Calculated properties

With r²SCAN, we obtain for diffusion of the interstitial C along the Σ3 (112)[1-10] symmetric tilt grain boundary in CsCl-type NiAl (remark: not checked against measurements) an E_seg relative to the same defect in bulk NiAl (negative = bound) of -1.16 eV.